First-principles data

* AsVO4 (I41/a): r²SCAN hole effective mass (harmonic mean over directions) 0.828 m_0, median optical transition energy E_med 4.361 eV
* Pb2Mg3S4Se (R3m): PBEsol hole effective mass (harmonic mean over directions) 1.950 m_0
* KBe4As2P (C2/m): r²SCAN hole effective mass (harmonic mean over directions) 0.343 m_0
* strontium cadmium bromide (SrCd2Br6) (C2/m): r²SCAN (remark: doubtful) hole effective mass (harmonic mean over directions) 1.428 m_0